Simulation summary

We ran band alignment (HSE06, as a correction to r²SCAN+rVV10) on the (110) surface of Mg3CdTe4 (P-43m) (against: water) and found that its HSE06 driving force for photocatalytic H₂ evolution at pH 7 is 0.69 eV, its HSE06 driving force for water oxidation at pH 7 is 0.98 eV and its limiting overpotential available for splitting neutral water on the most stable crystal face at the HSE06 level is 0.69 eV.

When the (001) surface of Pb2TeO5 (C2/c) (against: water) is calculated with band alignment (HSE06, as a correction to r²SCAN+rVV10), the HSE06 driving force for photocatalytic H₂ evolution at pH 7 is 1.28 eV, the HSE06 driving force for water oxidation at pH 7 is 0.84 eV and the HSE06 minimum band-edge margin for overall water splitting at neutral pH is 0.84 eV.

We ran band alignment (HSE06, as a correction to r²SCAN+rVV10) on As4 Be3 I4 Zn5(011) surface (P1) (against: water) and found that its HSE06 driving force for photocatalytic H₂ evolution at pH 7 is 1.29 eV, its HSE06 driving force for water oxidation at pH 7 is 0.49 eV and its limiting overpotential available for splitting neutral water on the most stable crystal face at the HSE06 level is 0.49 eV.

When the (001) surface of W2Mo7Se4S62 (C2) (against: water) is calculated with band alignment (HSE06, as a correction to r²SCAN+rVV10), the HSE06 driving force for photocatalytic H₂ evolution at pH 7 is 0.50 eV, the HSE06 driving force for water oxidation at pH 7 is 0.64 eV and the limiting overpotential available for splitting neutral water on the most stable crystal face at the HSE06 level is 0.50 eV.